Calculated properties

With DD-PBE0 on HSE06 geometries, we obtain for a defect pair of a N atom occupying an O lattice site and an Al atom occupying a La lattice site in A-type La$_{2}$O$_{3}$ (charge 0, spin 1/2, on the O site with 6 La at a mean 2.73 Å, about Cs symmetry, nucleus: La with 6 O at 2.38 to 2.75 Å and 1 N at 2.70 Å, 2.7 Å from the atom with the most spin, mean of 2 alike) (remark: this charge is never the stable one; the isotropic part lacks core polarization) a ¹³⁹La isotropic hyperfine coupling constant of -17.3 MHz and an axial component T of the ¹³⁹La A-tensor (A∥ = a$_{iso}$ + 2T) of 2.94 MHz.